{"formula": "baddeleyite-type HfO2", "case": "Lu-S pair (Lu_Hf–S_O), defect charge 0, S = 1/2, O position (3 × Hf, d_avg = 2.08 Å), ~C1 point symmetry", "xc": "DD-PBE0 on HSE06 geometries", "remark": "this charge is never the stable one", "integrated spin density summed over all Hf sites [electrons]": 0.00, "integrated spin density summed over all Lu sites [electrons]": 0.02, "integrated spin density summed over all O sites [electrons]": 0.42, "integrated spin density summed over all S sites [electrons]": 0.56}